1. AuAgLi4Sb2 (space group P-4m2), 1 + 1 superlattice: r²SCAN ρ_calc 6.725 g/cc, mean NN distance 2.820 Å, lattice parameter along the a axis 4.655 Å, c-axis length 6.565 Å, Au–neighbour distance averaged over the 8 closest atoms 2.823 Å, Ag–neighbour distance averaged over the 8 closest atoms 2.874 Å